DFT results

| Formula | Symmetry | Functional | Result |
|---|---|---|---|
| orthorhombic HgZn3Te4 | Amm2, orthorhombic | mBJ | computed minimum direct band gap 1.438 eV |
| hexagonal TaCo6Ge6 | P6/mmm, hexagonal | DFT-PBEsol | mass density 9.852 g/cm³; mean NN distance 2.425 Å; a-axis lattice constant 4.960 Å; unit-cell edge length c 7.677 Å; Ta-site bond length averaged over the 20 nearest neighbours 2.995 Å |